DFT results

At the DFT (r2SCAN) level, a titanium-on-hafnium substitution adjacent to a fluorine-on-oxygen substitution in HZO (HfZrO4) (Pc) (ordered alloy, lowest-energy configuration for each charge state) (remark: not checked against measurements) shows a transition level above valence band (0/-1) of 3.98 eV, a pressure coefficient of the transition level's height above the valence band (0/-1) of 20 meV/GPa and a pressure coefficient of the transition level's depth below the conduction band (0/-1) of -7 meV/GPa.